Task: estimate the r²SCAN result for the (100) surface of tetragonal In4Au3La (space group P4/mmm) (outermost layer half a layer of Au2In2, subsurface LaAuIn2).
Answer: isotropic part of the surface stress tensor (positive for tension) 1.3 N/m

Q: What does r²SCAN give for the (110) surface of tetragonal ordered Hg0.2Cd0.8O (space group I4/m) (outermost layer half a layer of HgO, subsurface CdO)?
A: The isotropic part of the surface stress tensor (positive for tension) is 2.0 N/m.

Task: estimate the r²SCAN result for the (0001) surface of hexagonal TiAs (space group P63/mmc) (outermost layer half a layer of As, subsurface Ti).
Answer: isotropic part of the surface stress tensor (positive for tension) 0.3 N/m

Task: estimate the r²SCAN result for the (110) surface of HfFe4Al8 (space group I4/mmm) (ending in half a plane of Fe over 2 Al).
Answer: isotropic part of the surface stress tensor (positive for tension) 0.9 N/m

Task: estimate the r2SCAN+rVV10 result for the (100) surface of monoclinic Sn2Tl2S3 (space group C2/c) (outermost layer half a layer of S, subsurface TlSn).
Answer: isotropic part of the surface stress tensor (positive for tension) -0.1 N/m

Q: What does r²SCAN give for the (010) surface of triclinic RbNTeO3F4 (space group P-1) (outermost layer F, subsurface F and O)?
A: The isotropic part of the surface stress tensor (positive for tension) is -0.1 N/m.

Task: estimate the r2SCAN+rVV10 result for the (100) surface of monoclinic C6H15NO8 (space group P21) (outermost layer H (out of HO), subsurface H, O (out of HO) and H).
Answer: isotropic part of the surface stress tensor (positive for tension) 0.2 N/m

Task: estimate the r²SCAN result for the (100) surface of Bi12GeO20 (space group I23) (ending in half a plane of O over 2 O).
Answer: isotropic part of the surface stress tensor (positive for tension) -0.4 N/m

Q: What does r²SCAN give for the (001) surface of tetragonal NiMnSrP2 (space group I-4m2) (outermost layer half a layer of Sr, subsurface P)?
A: The isotropic part of the surface stress tensor (positive for tension) is 0.6 N/m.

Task: estimate the r2SCAN+rVV10 result for the (010) surface of orthorhombic PdK2As2 (space group Cmcm) (outermost layer K, subsurface 2 As).
Answer: isotropic part of the surface stress tensor (positive for tension) 0.3 N/m

Q: What does r²SCAN give for the (021) surface of orthorhombic Ga2PtSc (space group Cmcm) (outermost layer Sc, subsurface 2 Ga)?
A: The isotropic part of the surface stress tensor (positive for tension) is 1.1 N/m.

Q: What does r²SCAN give for the (101) surface of BaZn2P2 (space group I4/mmm) (ending in P over Zn)?
A: The isotropic part of the surface stress tensor (positive for tension) is 0.2 N/m.